Simulation summary

## OH adsorbed on Rh(211) with an O precoverage of 7.5 nm⁻², supercell area of 1.07 nm²
rev-vdW-DF2 results
d(O_ads–Rh_surf), shortest: 2.04 Å
r(O–H) within the adsorbate: 0.98 Å